First-principles data

Task: estimate the r²SCAN with half a core hole result for an O atom (neighbours In at 2.04 Å (which has 5 O), In at 2.05 Å (6 O), In at 2.16 Å (5 O)) in a-InGaO (In:Ga = 1:1) (defect-free, quenched sample 6, 1 eV broadening, energy scale calibrated to ZnO's measured peak) (remark: such values missed their lab check; a learned potential made the glass).
Answer: onset of the O K-edge absorption (where the cross-section reaches 0.25 Mb) 531.37 eV, centroid of the O K-edge absorption (over 528 to 548 eV) 538.75 eV, peak energy of the O K-edge absorption (1st of 4 peaks) 533.3 eV, peak energy of the O K-edge absorption (2nd of 4 peaks) 534.8 eV, peak energy of the O K-edge absorption (3rd of 4 peaks) 540.2 eV and peak energy of the O K-edge absorption (4th of 4 peaks) 546.8 eV

Q: What does r²SCAN+rVV10 give for a C atom (bonded to 3 H and C; one of 2 alike) of intact adsorbed acetylacetone (enol) on Pd(111) (clean surface) (coverage 0.95 per nm²)?
A: The shortest bond length C-H is 1.09 Å, the longest bond length C-H is 1.10 Å, the bond length C-C is 1.51 Å and the height above the adsorbate-free surface's top heavy atom is 2.9 Å.

Task: estimate the optB86b-vdW on r²SCAN geometries result for Mn on C's site in V2AlC in P63/mmc (remark: not checked against measurements).
Answer: solution energy (against bulk Mn and diamond) 4.77 eV

Q: What does r²SCAN+rVV10 give for bulk diffusion of C in Rh (remark: the same calculation in r2SCAN missed its lab check)?
A: The energy of the substitutional C above the most stable state of C there is 1.45 eV and the energy of the interstitial C above the most stable state of C there is 0.00 eV.